Calculated properties

With DD-r2SCAN, we obtain for a N interstitial in ordered Hf0.5Zr0.5O2 (Pc) (μ_tot(q = +4) = 1 μB, μ_tot(q = +3) = 0 μB, q = +4 in a metastable atomic configuration) (remark: one charge is never the lowest (negative U); the host itself traps this carrier about as well) a transition level above valence band (+4/+3) of 0.58 eV and a transition level below conduction band (+4/+3) of 5.75 eV.
Calculations on Li on C's site in Si2CN4 (Aea2) with r2SCAN with HSE06 band edges (remark: an unsure finite-size correction; the host's gap may be too narrow) yield a transition level above valence band (+3/+2) of 1.06 eV and a transition level below conduction band (+3/+2) of 4.71 eV.
Calculations on an Au interstitial in Al7BN8 (Cm) (ordered phase of the alloy) with G0W0 from r2SCAN + r2SCAN relaxation energies (remark: a lower state may be missing; spin-orbit coupling matters here, and is left out; less sure for a partly filled d or f shell; the carriers may be the host's own; a charge may not be stable; the host's gap may be too narrow; not converged with the cell's size; not checked against measurements) yield a transition level above valence band (-2/-3) of 4.92 eV.
Calculations on an Sn atom inserted into amorphous ZrO2 (averaged over the lowest-energy site in each cell) with DD-PBE0 on r2SCAN geometries (remark: not checked against measurements; a learned potential made the glass) yield a transition level above valence band (+4/+2) of 3.21 eV and a transition level above valence band (+2/0) of 4.31 eV.
With DFT-HSE06, we obtain for a substitutional As impurity at the N site paired with a N monovacancy in gallium(III) nitride (μ_tot(q = +3) = 0 μB, μ_tot(q = +2) = 1 μB, q = +2 in a metastable atomic configuration) (remark: one charge is never the lowest (negative U)) a transition level above valence band (+3/+2) of 0.55 eV and a transition level below conduction band (+3/+2) of 2.67 eV.
With DFT-r2SCAN, we obtain for a substitutional Zn impurity at the B site in zincblende boron nitride (spin magnetic moments of 2 and 1 μB in charge states +1 and 0, respectively) (remark: one charge would lose its carrier to a band; depends on the cell's size; this method missed its lab check) a transition level above valence band (+1/0) of -0.02 eV and a transition level below conduction band (+1/0) of 5.01 eV.
Calculations on a substitutional Si impurity at the Hf site paired with an O monovacancy in monoclinic hafnium dioxide (on O bonded to 3 Hf at 2.08 Å on average, magnetization 0 μB per cell at charge -2 and 1 μB per cell at charge -3, not the lowest-energy form at charge -3) with DFT-HSE06 (remark: it has rearranged away from the named sites; one charge is never the lowest (negative U)) yield a transition level above valence band (-2/-3) of 5.46 eV and a transition level below conduction band (-2/-3) of 0.26 eV.
Calculations on a vacancy of Be next to a vacancy of Be in wurtzite BeO (P63mc) (in its lowest form at each charge) with DD-r2SCAN (remark: the spin is unsure; not checked against measurements) yield a transition level above valence band (0/-1) of 2.62 eV, a pressure coefficient of the transition level's height above the valence band (0/-1) of 4 meV/GPa and a pressure coefficient of the transition level's depth below the conduction band (0/-1) of 47 meV/GPa.
With DFT-r2SCAN, we obtain for Al on Si's site next to Al on Si's site in HfSiO4 (I41/amd) (in its lowest form at each charge) (remark: the pair may not be bound; not checked against measurements) a transition level above valence band (0/-2) of 0.29 eV, a pressure coefficient of the transition level's height above the valence band (0/-2) of 7 meV/GPa and a pressure coefficient of the transition level's depth below the conduction band (0/-2) of 17 meV/GPa.
Calculations on a substitutional Nb impurity at the Al site in corundum (aluminium oxide) (spin magnetic moments of 0 and 1 μB in charge states +2 and +1, respectively) with DD-r2SCAN yield a transition level above valence band (+2/+1) of 4.41 eV and a transition level below conduction band (+2/+1) of 5.74 eV.
Calculations on a substitutional Br impurity at the As site in CuAu-I Ga0.5Al0.5As (ordered phase of the alloy) with r2SCAN with HSE06 band edges (remark: a charge may not be stable) yield a transition level above valence band (+2/+1) of 1.40 eV, a transition level below conduction band (+2/+1) of 0.44 eV, a transition level above valence band (+1/0) of 1.41 eV and a transition level below conduction band (+1/0) of 0.44 eV.
Calculations on a substitutional Li impurity at the Al site in aluminium nitride (spin magnetic moments of 1 and 0 μB in charge states -1 and -2, respectively) with DFT-HSE06 yield a transition level above valence band (-1/-2) of 1.80 eV and a transition level below conduction band (-1/-2) of 3.80 eV.
With HISS, we obtain for Ag on a lattice site in carbon (Fd-3m) (spin magnetic moments of 1 and 2 μB in charge states +2 and +1, respectively) (remark: the spin is unsure; this method missed its lab check) a transition level above valence band (+2/+1) of 0.50 eV and a transition level below conduction band (+2/+1) of 5.52 eV.
Calculations on a substitutional C impurity at the O site in magnesia (μ_tot(q = +3) = 1 μB, μ_tot(q = +2) = 2 μB, q = +3 in a metastable atomic configuration) with DFT-r2SCAN (remark: it has rearranged away from the named sites; one charge is never the lowest (negative U); this method missed its lab check) yield a transition level above valence band (+3/+2) of 0.46 eV and a transition level below conduction band (+3/+2) of 5.23 eV.
Calculations on a substitutional Bi impurity at the Si site in zircon (ZrSiO4) with G0W0 from r2SCAN + r2SCAN relaxation energies (remark: spin-orbit coupling matters here, and is left out; the host's gap may be too narrow; not converged with the cell's size; not checked against measurements) yield a transition level above valence band (+1/0) of 2.51 eV and a transition level above valence band (0/-1) of 3.01 eV.
With DFT-HSE06, we obtain for a substitutional C impurity at the Si site paired with a substitutional Mg impurity at the Si site in alpha-quartz silicon dioxide (charge-state-specific ground-state geometry) (remark: not checked against measurements) a transition level above valence band (0/-1) of 2.36 eV.
With r2SCAN with HSE06 band edges, we obtain for a substitutional Nb impurity at the Mg site in ordered Mg0.125Zn0.875Se (F-43m) (ordered phase of the alloy) (remark: less sure for a partly filled d or f shell; a charge may not be stable; an unsure finite-size correction; the host's gap may be too narrow) a transition level above valence band (+3/+2) of 0.23 eV and a transition level below conduction band (+3/+2) of 2.27 eV.
Calculations on Er on Ti's site in tetragonal PbTiO3 (P4mm) with DD-RSH-CAM (remark: this method missed its lab check; 4f levels left out) yield a transition level above valence band (0/-1) of 0.48 eV and a transition level below conduction band (0/-1) of 3.38 eV.
Calculations on a substitutional Te impurity at the S site in ordered ZnSe0.25S0.75 (P-43m) (ordered phase of the alloy) with DFT-HSE06 (remark: not converged with the cell's size; a charge may not be stable; the host's gap may be too narrow) yield a transition level above valence band (+1/0) of 0.02 eV and a transition level below conduction band (+1/0) of 3.01 eV.
With DD-r2SCAN, we obtain for a substitutional Ga impurity at the In site paired with a substitutional N impurity at the O site in bixbyite indium sesquioxide (Ia-3) (charge-state-specific ground-state geometry) (remark: its two charges lie on unlike sites or axes; not checked against measurements) a transition level above valence band (+1/0) of 2.15 eV, a pressure coefficient of the transition level's height above the valence band (+1/0) of -7 meV/GPa and a pressure coefficient of the transition level's depth below the conduction band (+1/0) of 43 meV/GPa.
Calculations on a Fe interstitial in rutile germanium oxide (P42/mnm) with r2SCAN with HSE06 band edges (remark: a lower state may be missing; less sure for a partly filled d or f shell; a charge may not be stable; an unsure finite-size correction; the host's gap may be too narrow) yield a transition level above valence band (+4/+3) of 0.08 eV and a transition level below conduction band (+4/+3) of 3.67 eV.
With DD-PBE0 on r2SCAN geometries, we obtain for an extra Ni atom in amorphous GeO2 (mean over cells' lowest sites) (remark: not checked against measurements; a learned potential made the glass; charge or spin leaves the guest in some cells; an electronic state is unsure) a transition level above valence band (0/-1) of 7.44 eV.
With DFT-HSE06, we obtain for Ni on Ti's site in anatase TiO2 (I41/amd) (net spin 2 μB at charge +2 and 1 μB at charge +1) (remark: the same atoms are lower as another defect; the host itself traps this carrier about as well) a transition level above valence band (+2/+1) of 0.61 eV and a transition level below conduction band (+2/+1) of 3.07 eV.
Calculations on a substitutional Cr impurity at the Ga site in gallium(III) arsenide (charge-state-specific ground-state geometry) with DD-r2SCAN yield a transition level above valence band (+1/0) of 0.22 eV, a pressure coefficient of the transition level's height above the valence band (+1/0) of 0 meV/GPa and a pressure coefficient of the transition level's depth below the conduction band (+1/0) of 114 meV/GPa. Experimentally, GaAs (F-43m) has a defect level above the valence band of 0.4 eV (for Cr, donor, substitutional, absorption photoionization).
With DFT-r2SCAN, we obtain for a substitutional Ge impurity at the Zr site paired with a substitutional Ta impurity at the Zr site in m-zirconium oxide (charge-state-specific ground-state geometry) (remark: its two charges lie on unlike sites or axes; not checked against measurements) a transition level above valence band (+1/-1) of 2.91 eV, a pressure coefficient of the transition level's height above the valence band (+1/-1) of 39 meV/GPa and a pressure coefficient of the transition level's depth below the conduction band (+1/-1) of -38 meV/GPa.
Calculations on in-plane Se_S + V_S pair in a suspended 2H-WS2 monolayer with DFT-HSE06 (remark: such values missed their lab check) yield a transition level above valence band (0/-1) of 1.99 eV, a transition level below conduction band (0/-1) of 0.37 eV and a transition level relative to the vacuum level (0/-1) of -4.12 eV.
Calculations on a substitutional Mg impurity at the Si site paired with a substitutional Ti impurity at the Si site in 4H-carborundum (hk configuration on Si sites, total magnetic moment 3 μ_B for q = +1 and 2 μ_B for q = 0) with HISS (remark: the spin is unsure; the pair isn't bound at some charges; this method missed its lab check) yield a transition level above valence band (+1/0) of 0.39 eV and a transition level below conduction band (+1/0) of 3.29 eV.
With DD-r2SCAN, we obtain for interstitial Fe in β-Si3N4 (P63/m) (in its lowest form at each charge) (remark: not checked against measurements) a transition level above valence band (+1/0) of 5.51 eV, a pressure coefficient of the transition level's height above the valence band (+1/0) of -2 meV/GPa and a pressure coefficient of the transition level's depth below the conduction band (+1/0) of 16 meV/GPa.
With r2SCAN+rVV10+SOC, we obtain for a Ni_PtV_Se defect pair in a free-standing 1T-PtSe2 monolayer (remark: such values missed their lab check) a transition level above valence band (-1/-2) of 2.06 eV, a transition level below conduction band (-1/-2) of -0.67 eV and a transition level relative to the vacuum level (-1/-2) of -3.69 eV.
Calculations on Ce on Zn's site in MgZnO2 (Pmc21) (an ordered alloy) with DFT-HSE06 (remark: less sure for a partly filled d or f shell; the host's gap may be too narrow; not checked against measurements) yield a transition level above valence band (+2/+1) of 1.83 eV and a transition level below conduction band (+2/+1) of 2.03 eV.
Calculations on one excess Rh atom in amorphous carbon hydrogenated to 36 at.% H (averaged over the lowest-energy site in each cell) with DD-PBE0 on r2SCAN geometries (remark: not checked against measurements; the glass is a bond-switching model) yield a transition level above valence band (+1/0) of 0.71 eV and a transition level above valence band (0/-1) of 2.86 eV.
With r2SCAN+rVV10 with HSE06 band edges, we obtain for a substitutional O impurity at the Te site in rhombohedral germanium monotelluride (remark: spin-orbit coupling matters here, and is left out; this method missed its lab check) a transition level above valence band (0/-3) of 0.28 eV and a transition level below conduction band (0/-3) of 0.44 eV.